Q: What does r2SCAN+rVV10 give for InZr2Se4 in P2/m?
A: The plasma frequency along the a axis is 3.05 eV, the ħω_p,b is 3.43 eV, the plasma frequency ωp along c is 1.44 eV and the max. eigenvalue of the ωp tensor is 3.43 eV.

Q: What does r2SCAN+rVV10 give for Sn5SbTe4 in R-3m?
A: The plasma frequency along the a axis is 3.62 eV, the ħω_p,b is 3.62 eV, the plasma frequency ωp along c is 3.77 eV and the max. eigenvalue of the ωp tensor is 3.77 eV.

Task: estimate the r2SCAN+rVV10 result for Ge2Sb2S5 in P-3m1.
Answer: plasma frequency along the a axis 0.89 eV, ħω_p,b 0.89 eV, plasma frequency ωp along c 0.69 eV and max. eigenvalue of the ωp tensor 0.89 eV

Task: estimate the r2SCAN+rVV10 result for TlHfSe2 in P-3m1.
Answer: plasma frequency along the a axis 4.20 eV, ħω_p,b 4.20 eV, plasma frequency ωp along c 2.73 eV and max. eigenvalue of the ωp tensor 4.20 eV

Task: estimate the r2SCAN+rVV10 result for SrGa3Ge in I4mm.
Answer: plasma frequency along the a axis 6.30 eV, ħω_p,b 6.30 eV, plasma frequency ωp along c 2.30 eV and max. eigenvalue of the ωp tensor 6.30 eV

Task: estimate the r2SCAN+rVV10 result for CrB-type yttrium monosilicide.
Answer: plasma frequency along the a axis 2.10 eV, ħω_p,b 2.85 eV, plasma frequency ωp along c 5.66 eV and max. eigenvalue of the ωp tensor 5.66 eV

Task: estimate the r2SCAN+rVV10 result for Pt2Ge3 in Pnma.
Answer: plasma frequency along the a axis 1.97 eV, ħω_p,b 5.02 eV, plasma frequency ωp along c 4.04 eV and max. eigenvalue of the ωp tensor 5.02 eV

Task: estimate the r2SCAN+rVV10 result for Nb2PdTe6 in C2/m.
Answer: plasma frequency along the a axis 0.81 eV, ħω_p,b 2.88 eV, plasma frequency ωp along c 1.20 eV and max. eigenvalue of the ωp tensor 2.88 eV